## HfAu2Al (P63/mmc, no. 194)
PBEsol results
energy of formation: -0.53 eV/atom

## CoCuSn2(11-20) slab (P-6m2, no. 187), 6.0 Å slab
HSE12s results
calculated band gap: 0.00 eV

## In4GaAs4Sb(0 1 0) slab (Cm, no. 8), 4.3 Å slab
HSE06 results
calculated smallest direct gap: 2.220 eV

## CaNiN (P42/mmc), C substituting for N, 1 in 8
r2SCAN results
substitution energy: 1.88 eV